L10 VIr [P4/mmm], +3.6% shear strain between [110] and [001]
functional: PBEsol+DMFT
calculated band gap: 0.00 eV